Calculated properties

crystal & symmetry & case & theory & remark & result & measured \\
\hline
As2S9 & R32 & - & r²SCAN & - & calculated smallest direct gap 2.72 eV & - \\
Ca1 Cu1 Li2 N4 P1 Sr1 & P2₁ & - & r2SCAN+U, at the ground state's structure & - & estimated depth of the Ce³⁺ 5d level below the conduction band edge 0.61 eV & - \\
Ag2 As2 Ba5 S1 & C2/m & - & r2SCAN+rVV10 & - & net magnetic moment μ 0.00 μB/atom & - \\
Cr1 Ga1 O3 & R3c & (112̄3) surface & r²SCAN & may be polar & γ_surf 1.87 J/m^2 & - \\
O3 P2 & P2₁/c & - & r²SCAN & - & density ρ 2.34 g cm⁻³; energy relative to the most stable decomposition products 156 meV per atom; cohesive energy (E_coh) 4.68 eV/atom & O3 P2 (monoclinic, P21/m): density = 2.135 g/cm³; P4O6 (P21/m): cohesive energy = 4393.7 kJ/mol, or 4.5538 eV per atom (enthalpy of atomisation at 298 K) \\
Ba4 Cs3 K3 O12 Ta2 & Cm & - & r2SCAN+rVV10 & - & net magnetic moment μ 0.00 μB/atom & - \\
CrGaB & Cmcm & (010) surface, sites: 2 & RPA, on RPBE's structures & - & ΔE_ads of CO at the RPA level -0.16 eV & - \\
Bi3 Pd1 & I4/mmm & - & LDA & - & mean atomic volume 27.3 Å³ per atom & - \\
H2 K2 N1 & C2 & (100) surface & r2SCAN+rVV10 & perhaps lowered by a distortion & γ_surf 0.17 J/m^2 & - \\
KTa3Si6N12 & P-62m & - & r²SCAN & - & density ρ 5.62 g cm⁻³; energy relative to the most stable decomposition products 46 meV per atom; cohesive energy (E_coh) 6.23 eV/atom; DOS at the Fermi level 0.17 per eV per atom & - \\
IrBe4Al & F-43m & - & RPA on RPBE's orbitals, for r2SCAN's lowest face & - & RPA surface energy 2.83 J/m^2 & - \\
chalcopyrite MgSiAs2 & I-42d & - & r²SCAN & - & density ρ 3.60 g cm⁻³; energy relative to the most stable decomposition products -21 meV per atom; cohesive energy (E_coh) 3.45 eV/atom & - \\
Au1 Pt3 & P3̄m1 & (0001) surface & r²SCAN & - & γ_surf 1.07 J/m^2 & - \\
ScHfPt5 & P4/mmm & - & r²SCAN & - & mean atomic volume 17.6 Å³ per atom & - \\
CoSn8 & P-62m & face: (0 0 1) & a learned potential, on slabs that it relaxed and DFT didn't & - & mean surface energy γ of the equilibrium morphology (slabs relaxed by ML force field, not by DFT) 0.56 J/m^2; Wulff area fraction of the main facet family from slabs relaxed with a machine-learning potential but not with DFT 47 %; equilibrium crystal shape (ECS) flatness (slabs relaxed by ML potential, not DFT) 1; elongation of the equilibrium crystal shape from slabs relaxed with a machine-learned potential rather than DFT 1.48; equilibrium morphology sphericity (slabs optimised by ML potential, not by DFT) 0.94; relative area of the {001} form in the equilibrium morphology (slabs optimised with a machine-learning force field, not by DFT) 4 % & - \\
Al2 Bi1 Te4 & P4/nnc & - & HSE06 & - & calculated E_gap 2.13 eV & - \\
Dy4Cu6S9 & P-3m1 & - & r²SCAN & 4f levels left out & calculated E_gap 1.49 eV & - \\
GeS2 & P42/nmc & - & HSE06 & - & calculated smallest direct gap 2.44 eV & - \\
Au1 Bi1 Hf3 Os2 & I4/mmm & - & r²SCAN & - & net magnetic moment μ 0.00 μB/atom & - \\
Cu1 K1 O1 & Cmcm & - & HSE06 & - & calculated smallest direct gap 2.56 eV; density ρ 2.98 g cm⁻³; energy relative to the most stable decomposition products 17 meV per atom & Cu1 K1 O1 (KAgO type, I-4m2): density = 3.27 g/cm³ (directly measured density) \\
B2 F12 Hg3 & P3̄c1 & - & HSE06+D3 & - & calculated smallest direct gap 3.95 eV; calculated SOC-corrected band gap 3.47 eV; density ρ 5.90 g cm⁻³; energy relative to the most stable decomposition products 9 meV per atom & - \\
Hf5 N5 Zr1 & C2/m & (101) surface & r²SCAN & - & E_vac − EF 2.60 eV & - \\
Sc5Mg2Hf2Ga4B16 & R-3m & - & r²SCAN & - & area-weighted mean surface energy from the Wulff construction 1.44 J/m^2; proportion of the equilibrium particle surface occupied by the dominant facet type 61 %; flatness of the equilibrium crystal shape 2.99; elongation of the equilibrium morphology 1; formation energy at a particle size of 5 nm -0.541 eV/atom & - \\
MnCoNiGa & I-4m2 & (112) surface & RPBE & - & RPBE-calculated hydrogen adsorption energy ΔE_H* -0.52 eV; RPBE-calculated nitrogen adsorption energy ΔE_N* -0.30 eV; DFT-RPBE ΔΔE_ads(H − N) -0.22 eV & - \\
Ba1 Be4 N4 Sr1 & P4/nbm & (001) surface & r2SCAN+rVV10 & - & semilocal IP 1.22 eV; semilocal EA -0.65 eV & - \\
Fe3 H8 Ni6 & C2/m & - & r²SCAN & - & mean atomic volume 8.8 Å³ per atom & - \\
Ba1 Ca3 O13 Sr1 V3 & P3̄ & - & r2SCAN+U & - & net magnetic moment μ 0.00 μB/atom & - \\
Ca1 Ga2 Nd2 O8 Sr1 & P2₁ & - & HSE06 & 4f levels left out & calculated E_gap 5.55 eV & - \\
As6 Ir6 Mg4 Pt1 & Im3̄m & Heᵢ & r²SCAN & - & He-induced change in net cell magnetic moment (one atom added) 0.00 μ_B & - \\
Ag2 O3 & Fdd2 & (100) surface, on: anion & r²SCAN & - & H adsorption energy at an anion site -2.14 eV & - \\
Cs1 Nb4 O10 & P1̄ & - & r²SCAN & - & B0 42 GPa & - \\
B3 Cr4 N1 & Cmcm & - & r²SCAN & - & formation energy per atom -0.51 eV/atom & - \\